First-principles data

r²SCAN+rVV10 gives CaPb2WO6 [P21/c] a volume of 14 Å³/atom.

r2SCAN meta-GGA gives Mg1 Pt3(0001) surface [No. 166] a surface formation energy of 1.4 J m⁻².